First-principles data

Within DFT-r2SCAN, VNi2Al in P4/mmm is found to have a lowest optical phonon at the zone centre (negative if imaginary) of 168.9 cm⁻¹.
Within DFT-HSE06, PbSrPBr in R3m is found to have a calculated smallest direct gap of 1.958 eV.
Within DFT-r2SCAN, La2STeH2 in P-3m1 is found to have a mean electron mass of 0.39 electron masses.
Within DFT-r2SCAN, Pb7SSe5Te in R3m (+3% strain along the [0001] axis, no transverse cell relaxation) is found to have a mean distance to the nearest neighbour of 3.111 Å, a shortest distance from Se to its first shell of neighbours of 3.110 Å and a longest distance from Se to its first shell of neighbours of 3.133 Å.
Within r²SCAN+D3(BJ), Y3ScIn4O12 in Pm is found to have a hole mass (harmonic mean over directions) of 1.343 m_e.
Pt7GeSi6 in P4/mmm was studied in DFT-PBEsol, where its density of states within about 0.4 eV of the Fermi level equals 0.379 states/eV per atom.
HgMg2Te3 in Imm2 was studied in AM05, where its transverse speed of sound in a polycrystal equals 1.591 km/s and its elastic Debye temperature equals 162.8 K.
Mg2MnCdSeTe3 in Pm was studied in DFT-HSE06 (remark: not the ground state), where its net moment equals 0.62 μB per atom.
Hf2MnIn in P4/mmm was studied in DFT-PBEsol, where its density of states within about 0.2 eV of the Fermi level equals 0.463 states/eV per atom, its mean Fermi velocity equals 3.248 10⁵ m/s, its shear modulus (Hill average) equals 49.30 GPa, its Young's modulus (Hill average) equals 130.5 GPa, its elastic constant C11 equals 240.1 GPa and its elastic constant C12 equals 75.19 GPa.
WP4 in C2/c was studied in HSE12s, where its calculated band gap equals 0.00 eV.
Cr2Ru3Al in P4/mmm was studied in SevenNet-0 (machine-learned potential), where its volume equals 13.3 Å³ per atom.
CrVZrN3 in P3m1 (biaxially strained by +1.5% in the (0001) plane, cell otherwise fixed) was studied in DFT-r2SCAN (remark: doubtful), where its orbital moment of the most magnetic element equals -0.021 μB, its energy relative to the unstrained cell equals 8.141 meV/atom and its mean in-plane stress, positive in tension equals 8.012 GPa.